DFT results

Compound & Space group & System & Theory & Remark & E$_{form}$ [eV/atom] \\
\hline
HfNb$_{5}$CrN$_{7}$ & I4mm & - & DFT (r2SCAN) & - & -1.25 \\
Mg$_{2}$Al$_{2}$S$_{3}$Te$_{2}$ & P$\bar{3}$m1 & - & DFT (LDA) & - & -1.09 \\
ordered Ba$_{0.25}$Ca$_{0.75}$S & Cmmm & P$\bar{1}$ ordered phase & DFT (r2SCAN) & - & -2.39 \\
ZrMnPd$_{6}$ & P4/mmm & - & PET-OMat-S (machine-learned potential) & - & -0.56 \\
Ta$_{3}$HfO$_{8}$ & P2/c & - & hybrid DFT (HSE06) & doubtful: it includes the strain energy of another functional's geometry & -2.63 \\
Ru$_{8}$Ga & I4/mmm & - & r2SCAN+rVV10 & - & 0.03 \\
InGa2BN4 & R3m & - & PET-OMat-S (machine-learned potential) & - & -0.17 \\
BeRuSi & I4mm & - & RPA@r2SCAN & - & -0.56 \\